DFT results

Q: What does HSE06 on r2SCAN geometries give for an O atom (bonded to 2 In and 2 Zn at 1.98 to 2.13 Å) in low-density amorphous structure of InGaZnO<sub>4</sub> at 4.75 grams per cubic centimetre (undefected host, quenched structure no. 5) (remark: such values missed their lab check; a learned potential made the glass)?
A: The ¹⁷O quadrupole coupling constant (C_Q) is -2.78 MHz.